Calculated properties

Task: estimate the DD-PBE0 on HSE06 geometries result for a W–Sn defect pair (W_Hf–Sn_Hf) in monoclinic HfO2 (P2_1/c, no. 14) (charge 0, spin 1, about C1 symmetry, nucleus: O with 1 W at 2.02 Å and 2 Hf at 2.06 to 2.15 Å, 2.02 Å from the atom with the most spin).
Answer: isotropic ¹⁷O hyperfine coupling a -0.97 MHz, axial ¹⁷O hyperfine coupling b (A∥ = a + 2b) -2.24 MHz, quadrupole coupling eQVzz/h of ¹⁷O -2.33 MHz and net spin on the atom (in its Voronoi cell) 0.057 electrons

Task: estimate the r2SCAN molecular dynamics result for the recoil ejection of SiF2 from the surface of α-quartz SiO2(0001) bearing 9.7 geminal silanols/nm² in which 6.3 OH/nm² were exchanged for F (kick along the outward normal to the group SiF2 as a whole, which has 2 Si-O bonds to the surface and whose Si lies 1.28 Å below the highest atom, 1.44 nm² cell at 0 K, one trajectory after a recoil of 17.77 eV, the departing fragment being the kicked atoms with any ligands that hung on them, less any that have broken away) (remark: may be off, as the trajectory didn't conserve energy well).
Answer: kinetic energy of the departing fragment along the normal (at 7.51 fs) 15.06 eV, kinetic energy of the departing fragment along the normal (at 16.49 fs) 10.12 eV, kinetic energy of the departing fragment along the normal (at 26.23 fs) 5.76 eV, kinetic energy of the departing fragment along the normal (at 42.73 fs) 1.42 eV, kinetic energy of the departing fragment along the normal (at 84.73 fs) 0.21 eV and kinetic energy of the departing fragment along the normal (at 200.23 fs) 0.06 eV

Q: What does r2SCAN-D4/SMD//B3LYP-D4 with no outer waters give for the aqueous conversion of [Sr(C2H7O7P2)(H2O)7]⁺ (capped square antiprismatic, singlet, ligand bound by 2 phosphoryl O, protonated at alcohol O and phosphoryl O ×3) to [Sr(C2H7O7P2)(H2O)4]⁺ (pentagonal bipyramidal, singlet, ligand bound by 1 alcohol OH and 2 phosphoryl O, protonated at coordinated alcohol O and phosphoryl O ×3) (balanced by liquid water; ligand, in any protonation state: 1-hydroxyethane-1,1-diphosphonate) (remark: not checked against measurements)?
A: The standard Gibbs energy change at 25 °C is -11.5 kJ/mol.